Computed values

The 237Np Mössbauer spectrum of Pb2HgNpO8 [Cmmm] was studied in DFT-r2SCAN, where its isomer shift (IS) at the Np site relative to NpAl2 equals -59 mm/s.
Within r2SCAN+rVV10, the 237Np Mössbauer effect in monoclinic NpZrS4 [C2/m] is found to have an isomer shift (IS) at the Np site relative to NpAl2 of -4 mm/s.
Within r2SCAN+rVV10, the 237Np Mössbauer effect in monoclinic Sr2CeNpP4 [P2/m] is found to have an isomer shift (IS) at the Np site relative to NpAl2 of -2 mm/s.
The 237Np Mössbauer effect in orthorhombic CsLiNpO3 [Cmcm] was studied in DFT-r2SCAN, where its isomer shift (IS) at the Np site relative to NpAl2 equals -6 mm/s.
The 237Np Mössbauer effect in monoclinic U3Np2P2 [C2/m] was studied in DFT-r2SCAN, where its isomer shift (IS) at the Np site relative to NpAl2 equals 7 mm/s.
Within DFT-r2SCAN, the 237Np Mössbauer spectrum of Li2LaNpO2Se2 [P4mm] is found to have an isomer shift (IS) at the Np site relative to NpAl2 of 24 mm/s.
The 237Np Mössbauer effect in orthorhombic FrCuNpTe3 [Cmcm] was studied in r2SCAN+rVV10, where its isomer shift (IS) at the Np site relative to NpAl2 equals 7 mm/s.
Within r2SCAN+rVV10, the 237Np Mössbauer effect in rhombohedral Cs3LiNp3S8 [R-3m] is found to have an isomer shift (IS) at the Np site relative to NpAl2 of -3 mm/s.
The 237Np Mössbauer effect in rhombohedral K4Y3NpSe8 [R-3m] was studied in r2SCAN+rVV10, where its isomer shift (IS) at the Np site relative to NpAl2 equals 22 mm/s.
Within r2SCAN+rVV10, the 237Np Mössbauer effect in rhombohedral Cs4Y3NpTe8 [R-3m] is found to have an isomer shift (IS) at the Np site relative to NpAl2 of 24 mm/s.
The 237Np Mössbauer effect in tetragonal Cs2NpBr5Cl [I4mm] was studied in DFT-r2SCAN, where its isomer shift (IS) at the Np site relative to NpAl2 equals -3 mm/s.
The 237Np Mössbauer effect in rhombohedral K4Np3VTe8 [R-3m] was studied in r2SCAN+rVV10, where its isomer shift (IS) at the Np site relative to NpAl2 equals 17 mm/s.
Within r2SCAN+rVV10, the 237Np Mössbauer effect in monoclinic UNpBr6 [C2/m] is found to have an isomer shift (IS) at the Np site relative to NpAl2 of 29 mm/s.
Within DFT-r2SCAN, the 237Np Mössbauer effect in orthorhombic LiAcNp2N4 [Cmcm] is found to have an isomer shift (IS) at the Np site relative to NpAl2 of -12 mm/s.
Within DFT-r2SCAN, the 237Np Mössbauer effect in monoclinic In3NpBr7 [Cm] is found to have an isomer shift (IS) at the Np site relative to NpAl2 of 4 mm/s.
The 237Np Mössbauer effect in monoclinic Tl3Mg2NpSe6 [C2/m] was studied in r2SCAN+rVV10, where its isomer shift (IS) at the Np site relative to NpAl2 equals -12 mm/s.
Within DFT-r2SCAN, the 237Np Mössbauer effect in orthorhombic RbNa2NpO5 [Immm] is found to have an isomer shift (IS) at the Np site relative to NpAl2 of -82 mm/s, an eQV_zz(Np) of -104.30 mm/s, an electric field gradient (EFG) Vzz at neptunium nuclei of -53.3 ×10²¹ V/m² and an EFG asymmetry (Np) of 0.03.
Within DFT-r2SCAN, the 237Np Mössbauer spectrum of CdRhNpO6 [P-31c] is found to have an isomer shift (IS) at the Np site relative to NpAl2 of -59 mm/s.
Within r2SCAN+rVV10, the 237Np Mössbauer effect in hexagonal FrNpSe2 [P6_3/mmc] is found to have an isomer shift (IS) at the Np site relative to NpAl2 of 24 mm/s.
The 237Np Mössbauer effect in monoclinic Rb2MgNp2Se6 [C2/m] was studied in r2SCAN+rVV10, where its isomer shift (IS) at the Np site relative to NpAl2 equals -2 mm/s.
Within DFT-r2SCAN, the 237Np Mössbauer effect in tetragonal AlRhNpO6 [P4_2nm] is found to have an isomer shift (IS) at the Np site relative to NpAl2 of -58 mm/s.
Within r2SCAN+rVV10, the 237Np Mössbauer effect in monoclinic Rb2K3NpS6 [C2/m] is found to have an isomer shift (IS) at the Np site relative to NpAl2 of -48 mm/s.
Within DFT-r2SCAN, the 237Np Mössbauer effect in orthorhombic AcNp2F11 [Ibam] is found to have an isomer shift (IS) at the Np site relative to NpAl2 of -6 mm/s.
Within r2SCAN+rVV10, the 237Np Mössbauer effect in monoclinic Tl2ScNpS4 [P2/m] is found to have an isomer shift (IS) at the Np site relative to NpAl2 of 17 mm/s.